First-principles data

When an S atom (in Br2HHfS; bonded to H and Hf; accepting an H bond from O) of the adsorbed product of the step O-HfBr3* + H2S → O-HfBr2(SH)* + HBr (earlier: HfBr4 binds at O-H and loses Br as HBr) on α-cristobalite SiO2(101) surface with 4.9 single silanol groups per nm² (coverage 0.61 per nm²) is calculated with r2SCAN ΔSCF on r2SCAN+rVV10 geometries (remark: its lab check passed, but had no case like this; the product may have lower forms), the S 2p3/2 BE (vs. E_vac of the adsorbate-free surface, one-point calibration to experiment) is 167.92 eV.
We ran r2SCAN ΔSCF on r2SCAN+rVV10 geometries on an S atom (in FS; bonded to F, and to 2 Ru of the surface) of reacted SF4 (split into FS (on Ru), F (on Al) and 2 × F (on Al and Ru)) on clean (110) surface of RuAl (coverage 1.00 per nm²) (remark: its lab check passed, but had no case like this; other products may be lower) and found that its EB(S 2p3/2) (EF = 0, calibrated to one experimental line) is 163.00 eV.
When an S atom (in CH3OS; bonded to O and C, and to 2 Mo of the surface) of reacted MeSO3H (split into CH3OS (on Mo), O (on Mo) and OH (on Mo)) on clean Mo(110) (coverage 0.89 per nm²) is calculated with r2SCAN ΔSCF on r2SCAN+rVV10 geometries (remark: its lab check passed, but had no case like this; other products may be lower), the EB(S 2p3/2) (EF = 0, calibrated to one experimental line) is 164.38 eV.